Simulation summary

| Compound | Method | Breaking C–C bond length in the transition state [angstrom] | ν_imag of the transition state (magnitude, slab frozen) [cm-1] | Total net Bader charge of the adsorbed species in the TS geometry [e] | ZPE correction to the forward barrier [eV] |
|---|---|---|---|---|---|
| the reaction (Cp)* → CHCHCHCHCH* on Co/Si-terminated CoSi2(110) | rev-vdW-DF2 | 2.19 | 224 | -1.66 | -0.09 |